| compound | case | functional | remark | result |
|---|---|---|---|---|
| bare CoSi2(111), ending in a Si-Co-Si trilayer | reaction aniline → NHPh* + H* (by N-H scission), 1.10 nm² cell, gas at 10 Pa | transition-state theory on r2SCAN+rVV10 | this method missed its lab check on sticking probabilities; assumes that the H is carried off; with estimated vibrations | lg(r_net / s⁻¹) per site, competing pathways excluded, T = 150 °C 3.7; lg(r_net / s⁻¹) per site, competing pathways excluded, T = 250 °C 3.4; lg(r_net / s⁻¹) per site, competing pathways excluded, T = 350 °C 2.9; lg(r_net / s⁻¹) per site, competing pathways excluded, T = 450 °C 2.4 |
| clean W(110) | reaction Mo(CO)6 → Mo(CO)5* + CO* at a full inhibitor layer of 1-octanethiol (bound by OctSH → C8H17S* + ½ H2; 6.1 per nm²), 10 Pa gas pressure, 1.48 nm² cell | transition-state theory on rev-vdW-DF2//r2SCAN+rVV10 | not checked against measurements; from a constrained structure, not a true saddle; the final products' energy is unknown; the inhibitors move aside, over an unknown barrier; the top may be a constrained point on the way into the layer; with estimated vibrations | lg(r_net / s⁻¹) per site, competing pathways excluded, T = 150 °C -64.0; lg(r_net / s⁻¹) per site, competing pathways excluded, T = 250 °C -52.3; lg(r_net / s⁻¹) per site, competing pathways excluded, T = 350 °C -44.3 |